Zr2Zn3Ga3 (Pmmm), neutral Zn vacancy (V(Zn)) (site 1 of 3), calculated in a cell of 32 atoms by DFT (PBEsol) -> density of states within about 0.4 eV of the Fermi level 0.323 states/eV per atom
MnFe5Ni4 (Pmmm) by DFT-LDA (remark: doubtful) -> density of states within about 0.4 eV of the Fermi level 1.136 states/eV per atom, spin polarisation near the Fermi level -10.41 %, largest spin moment on one atom 2.394 μB
Zr4NiP (P4/mcc), Pt substituting for Ni, 25% Pt by HSEsol -> density of states within about 0.4 eV of the Fermi level 0.635 states/eV per atom
Zr2WMoS8 (Pmm2), neutral S vacancy (next to 1 W and 2 Zr), 24-atom cell by HSE06+D3(BJ) -> density of states within about 0.4 eV of the Fermi level 0.266 states/eV per atom
Hf3AlN2 (P63/mmc), Zn substituting for Al (Zn(Al)), 1-in-8 replacement by HSE06 hybrid DFT -> density of states within about 0.4 eV of the Fermi level 0.313 states/eV per atom
Ba3Au8Sn3 (P-1) by DFT-LDA -> density of states within about 0.4 eV of the Fermi level 0.409 states/eV per atom
ScAsTe (P4/nmm), Si substituting for As (Si(As)), 1-in-8 replacement by r2SCAN meta-GGA -> density of states within about 0.4 eV of the Fermi level 0.301 states/eV per atom
Pt2Si (diplatinum silicide) (I4/mmm), Pb substituting for Si (Pb(Si)), 1-in-8 replacement by DFT (PBEsol) -> density of states within about 0.4 eV of the Fermi level 0.269 states/eV per atom
FePd7 (Fm-3m), neutral N interstitial, 32-atom cell by HSE12s -> density of states within about 0.4 eV of the Fermi level 0.501 states/eV per atom, spin polarisation near the Fermi level -51.36 %, net spin moment of the cell 22.64 μB, largest spin moment on one atom 4.058 μB
Ni3Ti-type TiPd3, As substituting for Ti (As(Ti)) (site 2 of 2), x_As = 8.33% by r2SCAN meta-GGA (remark: doubtful: the average over energy may be far from the value at the Fermi level itself, and can even change the other way) -> density of states within about 0.4 eV of the Fermi level 0.387 states/eV per atom
Sn5Ge9 (Imm2), As substituting for Ge (As(Ge)) (site 7 of 9), 1-in-18 replacement by DFT (PBEsol) -> density of states within about 0.4 eV of the Fermi level 0.184 states/eV per atom
D022 VPt3, Ir substituting for Pt (Ir(Pt)) (site 2 of 2), 1-in-24 replacement by r2SCAN+rVV10 -> density of states within about 0.4 eV of the Fermi level 0.870 states/eV per atom, spin polarisation near the Fermi level 34.93 %, net spin moment of the cell 7.376 μB, largest spin moment on one atom 1.313 μB